Computed values

IrAsTe(001) surface in P21/c (thickness t = 9.3 Å) was studied in LAK (remark: doubtful: it includes the strain energy of another functional's geometry), where its surface energy equals 0.80 J/m2.